DFT results

Formula, Symmetry, Case, Method, Result
NbWO5, No. 85, -, r2SCAN+U, ρ 6.15 g cm⁻³; energy relative to competing phases 65 meV/atom
CsFe11O17, P63/mmc, temperature: 300, "Boltzmann equation in PET-OMat, on a structure that the potential relaxed and DFT didn't", "average κL at 300 K (MLIP, BTE) 3.08 W/(m K); κL along the highest-κL direction (BTE, MLIP, 300 K) 3.20 W/(m K); smallest eigenvalue of κ_lat (ML potential, phonon BTE, T = 300 K) 2.85 W/(m K); anisotropy factor κ_lat(max)/κ_lat(min) at T = 300 K from the BTE with MLIP force constants 1.12; MLIP-BTE average κ_lat at 300 K with no isotope scattering 3.10 W/(m K); average phonon broadening relative to mode frequency at 300 K from the BTE with a machine-learning force field 2.31 %"
Tl3Ir5Te10, No. 12, -, DFT (r2SCAN), bulk modulus K 40 GPa
CaWON2, No. 33, -, rev-vdW-DF2, magnetization M 0.00 μB per atom